Computed values

| Formula | Case | Theory | Remark | N 1s binding energy (referenced to the Fermi level, calibrated to one measured line) [eV] |
|---|---|---|---|---|
| clean C54 TiSi2(001) surface | N atom (bonded to C and Ta) of intact adsorbed Ta(NtBu)(NEt2)3, at a coverage of 0.64/nm² | RPBE ΔSCF on r²SCAN+rVV10 geometries | its lab check passed, but had no case like this; the thin slab distorts; the surface is metastable, as it has a lower form; partly dissociated, with a bond stretched by over 18%; at best metastable, as a reacted form is lower; a bond of the surface opens | 396.89 |